Calculated properties

DD-RSH-CAM gives Rb2AcBiS4 (P2/m) a calculated band-gap energy of 3.10 eV.

rVV10 predicts that Sn3S2Se4 (Cm, No. 8) (+1% biaxial strain in the (001) plane) has a calculated band-gap energy of 0.33 eV.

optB88-vdW predicts that NbTiGeSi3 (C2, No. 5) (on the lattice of HfTiGeSi3) has a calculated band-gap energy of 0.00 eV.

MS2 predicts that ZrSSe (P21/m, No. 11) has a calculated band-gap energy of 0.88 eV. When ZrSSe (P-3m1) is measured, the band gap is 1.46 eV (single crystal, n-type, approximate).

DFT (r2SCAN) predicts that Ga3Al3P2Sb4 (P3m1, No. 156) (on the lattice of Ga3Al3As2Sb4) has a calculated band-gap energy of 0.00 eV.

HSE12s+SOC predicts that ordered ZrS0.5Se0.5Te (P3m1, No. 156) (+0.8% uniaxial strain along [11-20]) has a calculated band-gap energy of 0.00 eV.

HISS predicts that Mo2CoB2 (Immm) (+1% biaxial strain in the (001) plane) has a calculated band-gap energy of 0.00 eV.

HSE06+D3(BJ) gives AgAuGe2Se2S4 (Cm) a calculated band-gap energy of 0.00 eV.